Calculated properties

## Al2NP in P-4m2
PBE0@PBE results
calculated min. direct gap: 3.233 eV

## cubic ordered Al$_{0.25}$Ga$_{0.75}$As in Pm-3m, #221, substitutional Hg impurity at the Al site, sublattice concentration 1/4
GGA-PBEsol results
electronic density of states near the Fermi level (within about 0.4 eV): 0.501 states/eV per atom